Simulation summary

| compound | space group | method | result |
|---|---|---|---|
| Ba3Ga2 | C2/c | DFT (r2SCAN) | distance between nearest gallium atoms 2.53 Å; closest Ba–Ga contact distance 3.41 Å; distance between nearest barium atoms 3.63 Å |
| TaRuPtCu | F-43m | DFT (r2SCAN) | closest Ru–Cu contact distance 2.66 Å; closest Ta–Pt contact distance 2.66 Å |
| Ba2CeTcO6 | Fm-3m | DFT (r2SCAN) | closest Tc–O contact distance 2.01 Å; closest Ce–O contact distance 2.23 Å; closest Ba–O contact distance 3.00 Å |
| Zr3PtN | Cmcm | DFT (r2SCAN) | closest Zr–N contact distance 2.29 Å; closest Zr–Pt contact distance 2.78 Å |
| La2Pd3PtAs4 | P-4m2 | DFT (r2SCAN) | closest Pd–As contact distance 2.48 Å; closest Pt–As contact distance 2.58 Å; closest La–Pd contact distance 3.32 Å |
| Rb2Mn2InCl7 | I4/mmm | r²SCAN+U+rVV10 | closest Mn–Cl contact distance 2.50 Å; closest Rb–Cl contact distance 3.24 Å; closest In–Cl contact distance 3.49 Å |
| Ac3O4I | P4/mmm | DFT (r2SCAN) | closest Ac–O contact distance 2.39 Å; closest Ac–I contact distance 3.91 Å |
| K2TlAlO4 | I-4 | DFT (r2SCAN) | closest Al–O contact distance 1.77 Å; closest Tl–O contact distance 2.14 Å; closest K–O contact distance 2.62 Å |
| SmTiGe | I4/mmm | DFT (r2SCAN) | closest Ti–Ge contact distance 2.78 Å; closest Sm–Ge contact distance 3.03 Å |
| LiH4IO6·H2O | P-1 | r²SCAN+rVV10 | closest H–O contact distance 0.97 Å; closest I–O contact distance 1.80 Å; closest Li–O contact distance 1.98 Å |
| Bi6TaO12 | R-3 | DFT (r2SCAN) | closest Ta–O contact distance 1.99 Å; closest Bi–O contact distance 2.17 Å |
| RaCa2In6O12 | P-6 | DFT (r2SCAN) | closest In–O contact distance 2.14 Å; closest Ca–O contact distance 2.39 Å; closest Ra–O contact distance 2.75 Å |
| TlAuPaTe3 | P2_1/m | r²SCAN+rVV10 | closest Au–Te contact distance 2.78 Å; closest Pa–Te contact distance 3.01 Å; closest Tl–Te contact distance 3.41 Å |
| Ca3Al2Sn2 | Immm | DFT (r2SCAN) | distance between nearest aluminum atoms 2.50 Å; closest Al–Sn contact distance 2.68 Å; closest Ca–Al contact distance 3.27 Å |
| Nb4CuInC2 | P-6m2 | DFT (r2SCAN) | closest Nb–C contact distance 2.18 Å; closest Nb–Cu contact distance 2.72 Å; closest Nb–In contact distance 3.04 Å |
| ZnH2P2O7 | C2/c | DFT (r2SCAN) | closest H–O contact distance 1.01 Å; closest P–O contact distance 1.48 Å; closest Zn–O contact distance 1.98 Å |
| GdFe2GeP | I4mm | DFT (r2SCAN) | closest Fe–P contact distance 2.28 Å; closest Fe–Ge contact distance 2.40 Å; closest Gd–P contact distance 3.06 Å |
| Mn2CrSe4 | P-1 | DFT (r2SCAN) | closest Mn–Se contact distance 2.49 Å; closest Cr–Se contact distance 2.53 Å |
| AgMnHF6 | P1 | r²SCAN+U | closest H–F contact distance 1.00 Å; closest Mn–F contact distance 1.79 Å; closest Ag–F contact distance 2.13 Å |
| YCo2Zn4 | I4/mmm | DFT (r2SCAN) | distance between nearest cobalt atoms 2.45 Å; distance between nearest zinc atoms 2.50 Å; closest Y–Zn contact distance 2.81 Å |
| Rb2TlTeSe | P2_1/m | r²SCAN+rVV10 | closest Tl–Se contact distance 2.69 Å; closest Tl–Te contact distance 3.04 Å; closest Rb–Se contact distance 3.37 Å |
| MgPdPt2 | P4/mmm | DFT (r2SCAN) | closest Mg–Pd contact distance 2.77 Å; distance between nearest platinum atoms 2.77 Å |
| Mg5Pt3 | C2/m | DFT (r2SCAN) | closest Mg–Pt contact distance 2.67 Å |
| Sc2InSn2 | P4/mbm | DFT (r2SCAN) | distance between nearest tin atoms 2.85 Å; closest Sc–Sn contact distance 2.95 Å; closest In–Sn contact distance 2.96 Å |